Computed values

We ran r2SCAN meta-GGA on Pb3S2Se in P-3m1 and found that its E_f is -0.7 eV per atom.

In experiments on unstrained AuSn2 (Pbca), the Young's modulus is 103 GPa (interfacial layer, nanoindentation). We ran MACE-MPA-0 (machine-learned potential) on cubic AuSn2 in Fm-3m (using the AuIn2 cell parameters) and found that its Hill shear modulus is 14.46 GPa, its Young's modulus E in the Hill approximation is 41.22 GPa, its elastic stiffness constant C11 is 121.9 GPa, its elastic stiffness constant C12 is 76.82 GPa and its elastic stiffness constant C44 is 10.66 GPa.

When trigonal KLiSO in P3m1 is calculated with PBE+D3, the calculated lowest direct band-gap energy E_dir is 0.527 eV.

In the lab, Si0.5Ge0.5 (alloy, amorphous) shows an optical gap of 1.43 eV (film, hydrogenated a-Si,Ge:H, about 50 at.% Ge, magnetron sputtered, Tauc plot). We ran GGA-PBEsol on trigonal ordered Si0.5Ge0.5 in P3m1 (pressurized to 4 GPa) and found that its calculated energy gap is 0.3 eV.